Relaxed structures from a DFT study of B on Mg's site next to Li on Mg's site in MgO (Fm-3m)

They can include metastable forms, forms that only their symmetry keeps from distorting, and reference structures, such as a clean host or a free molecule. Many lattices were held, and may come from another functional. Learned potentials proposed many of the starting structures, and made any amorphous part.

A supercell with the defect (1 B, 1 Li, 37 Mg and 39 O atoms), relaxed in r2SCAN:
78
Lattice="-6.3057 4.2038 -6.3057 4.2038 6.3057 -6.3057 6.3057 -4.2038 -6.3057" pbc="T T T"
Mg 2.113 4.238 -14.784
O 4.201 4.181 -14.708
Mg 6.301 4.214 -14.71
O 2.101 6.321 -14.689
O 0.044 2.102 -12.656
O 2.117 4.171 -12.652
O 4.189 2.113 -12.596
Mg 6.339 2.086 -12.585
O 8.412 2.124 -12.631
Mg 10.489 2.107 -12.605
Mg -0.018 4.195 -12.613
Mg 4.216 4.232 -12.598
O 6.303 4.237 -12.58
O -0.04 6.288 -12.584
Mg 2.109 6.312 -12.619
Mg -0.023 8.368 -12.587
Mg 2.105 2.105 -12.506
Li -1.958 4.059 -10.56
Mg 6.369 -0.062 -10.514
O 0.011 0.024 -10.511
Mg 2.084 -0.008 -10.498
O 4.174 0 -10.511
O 8.412 0.138 -10.51
O -2.114 2.076 -10.516
Mg -0.023 2.126 -10.503
O 2.113 2.117 -10.497
Mg 4.223 2.09 -10.497
O 6.294 2.099 -10.509
Mg 8.41 2.128 -10.516
Mg 6.338 4.142 -10.508
O 0.041 4.208 -10.517
Mg 2.116 4.216 -10.502
O 4.248 4.255 -10.508
Mg 0.056 6.254 -10.508
O 2.097 6.291 -10.517
Mg -2.179 8.432 -10.503
O -0.06 8.35 -10.506
O -2.402 6.237 -10.441
O -4.095 6.198 -8.732
Mg 6.27 -2.109 -8.482
O 4.177 -2.115 -8.41
Mg 0.003 0.023 -8.401
O 2.091 -0.016 -8.433
Mg 4.204 -0.008 -8.429
O 6.34 -0.03 -8.417
Mg -2.086 2.125 -8.41
O -0.013 2.106 -8.418
Mg 2.094 2.113 -8.432
O 4.224 2.102 -8.433
Mg 6.306 2.083 -8.408
Mg -0.012 4.182 -8.414
O 2.112 4.223 -8.419
Mg 4.191 4.196 -8.407
O 6.302 4.202 -8.42
O -0.007 6.303 -8.415
Mg 2.104 6.298 -8.394
Mg -4.19 4.103 -8.305
O -2.11 4.212 -8.331
Mg -2.005 6.292 -8.304
O 4.207 -0.004 -6.363
O 2.104 2.101 -6.44
Mg 4.201 -2.069 -6.305
O 0.025 0.005 -6.287
Mg 2.14 0.07 -6.328
O -2.14 2.089 -6.305
Mg 0.057 2.105 -6.253
Mg 4.133 2.059 -6.329
Mg 2.102 4.145 -6.257
O -4.216 4.22 -6.291
Mg -2.083 4.175 -6.275
O 0.006 4.206 -6.3
O 4.205 4.181 -6.289
Mg -0.019 0.079 -4.199
Mg -2.136 2.101 -4.213
O -0.139 2.104 -4.205
O 2.168 0.302 -4.137
B 2.684 1.52 -3.692
O 0.032 0.004 -2.101

A supercell with the defect (1 B, 1 Li, 37 Mg and 39 O atoms), relaxed in HSE06:
78
Lattice="-6.3057 4.2038 -6.3057 4.2038 6.3057 -6.3057 6.3057 -4.2038 -6.3057" pbc="T T T"
Mg 2.114 4.239 -14.785
O 4.2 4.181 -14.708
Mg 6.301 4.214 -14.71
O 2.101 6.322 -14.689
O 0.045 2.102 -12.657
O 2.117 4.17 -12.653
O 4.189 2.114 -12.595
Mg 6.339 2.086 -12.585
O 8.412 2.125 -12.631
Mg 10.489 2.108 -12.605
Mg -0.018 4.195 -12.613
Mg 4.216 4.233 -12.598
O 6.303 4.237 -12.579
O -0.041 6.287 -12.583
Mg 2.109 6.312 -12.619
Mg -0.023 8.367 -12.587
Mg 2.105 2.106 -12.504
Li -1.953 4.055 -10.56
Mg 6.37 -0.062 -10.514
O 0.011 0.025 -10.511
Mg 2.084 -0.008 -10.498
O 4.173 0.001 -10.511
O 8.412 0.141 -10.51
O -2.114 2.079 -10.517
Mg -0.024 2.126 -10.503
O 2.112 2.118 -10.496
Mg 4.224 2.09 -10.498
O 6.294 2.1 -10.509
Mg 8.41 2.13 -10.516
Mg 6.338 4.141 -10.508
O 0.038 4.208 -10.517
Mg 2.115 4.216 -10.502
O 4.249 4.256 -10.508
Mg 0.056 6.254 -10.508
O 2.097 6.29 -10.517
O -0.061 8.348 -10.506
Mg -2.18 8.432 -10.503
O -2.405 6.233 -10.44
O -4.092 6.196 -8.737
Mg 6.268 -2.11 -8.483
O 4.176 -2.115 -8.41
Mg 0.004 0.024 -8.401
O 2.09 -0.017 -8.434
Mg 4.204 -0.008 -8.429
O 6.34 -0.03 -8.418
Mg -2.086 2.126 -8.409
O -0.014 2.106 -8.418
Mg 2.093 2.114 -8.433
O 4.224 2.102 -8.434
Mg 6.306 2.083 -8.408
Mg -0.012 4.181 -8.414
O 2.112 4.224 -8.419
Mg 4.191 4.196 -8.408
O 6.302 4.202 -8.42
O -0.008 6.303 -8.415
Mg 2.104 6.298 -8.394
Mg -4.19 4.101 -8.304
O -2.11 4.212 -8.33
Mg -2.004 6.291 -8.302
O 4.208 -0.005 -6.363
O 2.103 2.101 -6.443
Mg 4.2 -2.069 -6.305
O 0.025 0.006 -6.287
Mg 2.14 0.071 -6.328
O -2.141 2.089 -6.305
Mg 0.058 2.105 -6.252
Mg 4.132 2.058 -6.329
Mg 2.102 4.145 -6.257
O -4.217 4.22 -6.291
Mg -2.083 4.175 -6.275
O 0.006 4.206 -6.299
O 4.205 4.18 -6.289
Mg -0.019 0.08 -4.199
Mg -2.137 2.101 -4.214
O -0.141 2.104 -4.205
O 2.172 0.305 -4.136
B 2.689 1.515 -3.687
O 0.033 0.004 -2.101

A supercell with the defect (1 B, 1 Li, 37 Mg and 39 O atoms), relaxed in PBEsol:
78
Lattice="-6.3057 4.2038 -6.3057 4.2038 6.3057 -6.3057 6.3057 -4.2038 -6.3057" pbc="T T T"
Mg 2.113 4.235 -14.783
O 4.201 4.18 -14.708
Mg 6.302 4.214 -14.708
O 2.101 6.321 -14.69
O 0.045 2.101 -12.657
O 2.116 4.17 -12.654
O 4.189 2.113 -12.596
Mg 6.338 2.087 -12.586
O 8.412 2.122 -12.63
Mg 10.489 2.105 -12.605
Mg -0.019 4.195 -12.612
Mg 4.216 4.231 -12.599
O 6.303 4.237 -12.58
O -0.04 6.289 -12.584
Mg 2.109 6.311 -12.619
Mg -0.021 8.37 -12.589
Mg 2.105 2.104 -12.512
Li -1.956 4.059 -10.558
Mg 6.368 -0.062 -10.514
O 0.011 0.024 -10.51
Mg 2.085 -0.008 -10.497
O 4.176 0 -10.51
O 8.412 0.132 -10.51
O -2.113 2.081 -10.516
Mg -0.022 2.126 -10.504
O 2.112 2.117 -10.497
Mg 4.223 2.091 -10.497
O 6.294 2.099 -10.509
Mg 8.409 2.128 -10.515
Mg 6.338 4.148 -10.508
O 0.037 4.208 -10.516
Mg 2.115 4.215 -10.503
O 4.248 4.255 -10.507
Mg 0.049 6.255 -10.508
O 2.097 6.291 -10.517
Mg -2.178 8.431 -10.503
O -0.06 8.351 -10.506
O -2.399 6.24 -10.446
O -4.101 6.204 -8.736
Mg 6.273 -2.11 -8.481
O 4.178 -2.115 -8.409
Mg 0.003 0.022 -8.4
O 2.092 -0.016 -8.431
Mg 4.206 -0.008 -8.426
O 6.339 -0.029 -8.415
Mg -2.086 2.125 -8.411
O -0.012 2.105 -8.416
Mg 2.094 2.112 -8.43
O 4.223 2.102 -8.431
Mg 6.306 2.083 -8.408
Mg -0.011 4.182 -8.414
O 2.111 4.222 -8.417
Mg 4.191 4.195 -8.406
O 6.302 4.201 -8.421
O -0.006 6.304 -8.416
Mg 2.104 6.298 -8.395
Mg -4.19 4.104 -8.309
O -2.112 4.215 -8.339
Mg -2.006 6.292 -8.307
O 4.209 -0.005 -6.356
O 2.104 2.1 -6.433
Mg 4.203 -2.07 -6.304
O 0.025 0.004 -6.287
Mg 2.14 0.068 -6.324
O -2.138 2.09 -6.306
Mg 0.057 2.104 -6.253
Mg 4.135 2.059 -6.325
Mg 2.101 4.145 -6.256
O -4.215 4.22 -6.292
Mg -2.083 4.176 -6.276
O 0.004 4.207 -6.302
O 4.206 4.181 -6.289
Mg -0.017 0.077 -4.199
Mg -2.136 2.1 -4.213
O -0.134 2.103 -4.205
O 2.166 0.299 -4.142
B 2.679 1.525 -3.699
O 0.033 0.003 -2.1

A supercell with the defect (1 B, 1 Li, 37 Mg and 39 O atoms), relaxed in RPBE:
78
Lattice="-6.3057 4.2038 -6.3057 4.2038 6.3057 -6.3057 6.3057 -4.2038 -6.3057" pbc="T T T"
Mg 2.112 4.232 -14.783
O 4.201 4.179 -14.709
Mg 6.303 4.214 -14.707
O 2.101 6.321 -14.691
O 0.045 2.1 -12.659
O 2.115 4.17 -12.656
O 4.188 2.113 -12.598
Mg 6.337 2.089 -12.587
O 8.412 2.122 -12.629
Mg 10.49 2.104 -12.605
Mg -0.02 4.196 -12.61
Mg 4.215 4.231 -12.599
O 6.303 4.238 -12.58
O -0.041 6.289 -12.584
Mg 2.107 6.31 -12.618
Mg -0.02 8.371 -12.59
Mg 2.105 2.104 -12.519
Li -1.959 4.063 -10.555
Mg 6.366 -0.061 -10.515
O 0.011 0.024 -10.51
Mg 2.087 -0.007 -10.498
O 4.178 0 -10.51
O 8.41 0.124 -10.511
O -2.113 2.086 -10.516
Mg -0.022 2.126 -10.505
O 2.112 2.117 -10.498
Mg 4.222 2.093 -10.498
O 6.294 2.098 -10.509
Mg 8.408 2.127 -10.514
O 0.032 4.209 -10.516
Mg 2.114 4.214 -10.504
Mg 6.339 4.154 -10.508
O 4.248 4.256 -10.508
Mg 0.043 6.256 -10.508
O 2.096 6.291 -10.517
Mg -2.177 8.43 -10.503
O -0.061 8.352 -10.506
O -2.393 6.237 -10.447
O -4.105 6.208 -8.734
Mg 6.276 -2.11 -8.481
O 4.179 -2.115 -8.408
Mg 0.003 0.02 -8.4
O 2.093 -0.016 -8.43
Mg 4.207 -0.008 -8.424
O 6.337 -0.029 -8.414
Mg -2.085 2.125 -8.413
O -0.011 2.105 -8.415
Mg 2.094 2.111 -8.427
O 4.222 2.102 -8.43
Mg 6.306 2.083 -8.407
Mg -0.011 4.183 -8.415
O 2.111 4.222 -8.416
Mg 4.19 4.195 -8.405
O 6.302 4.2 -8.421
O -0.006 6.305 -8.416
Mg 2.105 6.298 -8.396
Mg -4.19 4.103 -8.31
O -2.111 4.215 -8.347
Mg -2.006 6.293 -8.309
O 2.102 2.101 -6.423
Mg 4.204 -2.07 -6.302
O 0.024 0.003 -6.287
O 4.208 -0.004 -6.348
Mg 2.14 0.067 -6.321
O -2.136 2.09 -6.307
Mg 0.055 2.105 -6.253
Mg 4.135 2.06 -6.322
Mg 2.1 4.146 -6.256
O -4.214 4.219 -6.293
Mg -2.083 4.177 -6.278
O 0.003 4.209 -6.304
O 4.206 4.181 -6.289
Mg -0.016 0.076 -4.199
Mg -2.135 2.1 -4.212
O -0.126 2.103 -4.206
O 2.169 0.293 -4.143
B 2.681 1.523 -3.7
O 0.034 0.002 -2.101
